DFT (PBEsol) run on YTi2Rh2 (I4/mmm) finished: lowest optical phonon frequency at Γ (imaginary shown as negative) = 104.9 cm^-1
DFT (PBEsol) run on Ba3Ti2O6 (barium titanium oxide) (I4/mmm) finished: lowest optical phonon frequency at Γ (imaginary shown as negative) = 68.03 cm^-1
MACE-MPA-0 (machine-learned potential) run on RuRhTe4 (ruthenium rhodium telluride) (P21/c) finished: lowest optical phonon frequency at Γ (imaginary shown as negative) = 75.00 cm^-1
DFT (PBEsol) run on CoLaGeN (P4/nmm) finished: lowest optical phonon frequency at Γ (imaginary shown as negative) = 101.5 cm^-1
DFT (PBEsol) run on Sc5SeS5 (C2/m) finished: lowest optical phonon frequency at Γ (imaginary shown as negative) = 106.3 cm^-1
DFT (PBEsol) run on ZnCd3Se3Te (Cm) finished: lowest optical phonon frequency at Γ (imaginary shown as negative) = 28.63 cm^-1
SevenNet-0 (machine-learned potential) run on intermetallic Sc6IrCo5 (Cmmm) finished: lowest optical phonon frequency at Γ (imaginary shown as negative) = 54.05 cm^-1
SevenNet-0 (machine-learned potential) run on Ga5PAs4 (Imm2) finished: lowest optical phonon frequency at Γ (imaginary shown as negative) = 61.79 cm^-1